First-principles data

W3MoS8 in P-6m2 by PBE+D3(BJ) -> electron effective mass m* 0.56 m_0
rhombohedral GePb4 in R-3m, rhombohedral by PBE -> V/N 39.8 Å^3/atom
KRbCd2F6 in Fm-3m by HSE06 -> computed smallest valence-to-conduction band gap at the same k-point 5.095 eV
Ag2Cu2OS in Cmm2, -3% uniaxial strain along [100], other dimensions held by PBE -> average nearest-neighbor distance ⟨dNN⟩ 1.976 angstrom, min. S–1NN distance 2.105 angstrom, longest S–X distance (X = first-shell neighbor) 2.336 angstrom